r2SCAN+rVV10 gives C18H18Cu3N18Na2O6 (P-1, no. 2) a net moment of 0.05 μB/atom.
r2SCAN+U gives Fe2(TeO3)3 (Pnma, no. 62) a net moment of 0.00 μB/atom.
r2SCAN meta-GGA gives Fe4Pd5Pt4 (I4/m, no. 87) a net moment of 1.29 μB/atom.
r2SCAN+U+rVV10 predicts that NH4MnPO4·H2O (Pmn21) has a net moment of 0.00 μB/atom.
r2SCAN+U gives CrSb(PO4)2 (P21/m) a net moment of 0.00 μB/atom.
r2SCAN+rVV10 gives ZrI2Br (Cmcm, no. 63) a net moment of 0.00 μB/atom.
r2SCAN meta-GGA gives CuHgPuO5 (C2/c, no. 15) a net moment of 0.12 μB/atom.
r2SCAN meta-GGA gives Fe8Co2Si (C2/m, no. 12) a net moment of 2.21 μB/atom.
r2SCAN+U gives KNpO2(CO3) (P63/mmc) a net moment of 0.00 μB/atom.
r2SCAN+U+rVV10 gives C2H6KO10P2V2 (P-1, no. 2) a net moment of 0.04 μB/atom.
r2SCAN meta-GGA gives K2Cu2IrO6 (R-3m, no. 166) a net moment of 0.00 μB/atom.
r2SCAN meta-GGA predicts that Ni8Pt2Sb (C2/m, no. 12) has a net moment of 0.41 μB/atom.